DFT results

1. orthorhombic ZnIn2SnN4 [Pmn21, No. 31]: the study of doping limits (r2SCAN, against HSE06's band edges) p-type doping limit above the VBM 1.36 eV, depth of the n-type pinning level below the bottom of the conduction band -1.03 eV, larger of the doping-limit offsets EC − E_lim(n) and E_lim(p) − EV 1.36 eV
2. rhombohedral ZnAlPS [R3m, No. 160]: the study of doping limits (r2SCAN, against HSE06's band edges) p-type doping limit above the VBM 0.73 eV, depth of the n-type pinning level below the bottom of the conduction band 0.69 eV
3. rhombohedral K2Sn2O3 [R-3m, No. 166]: the study of doping limits (r2SCAN, against HSE06's band edges) p-type doping limit above the VBM -0.71 eV
4. tetragonal AgZn2AlSe4 [I-4, No. 82]: the study of doping limits (r2SCAN, against HSE06's band edges) p-type doping limit above the VBM 0.47 eV, depth of the n-type pinning level below the bottom of the conduction band 0.649 eV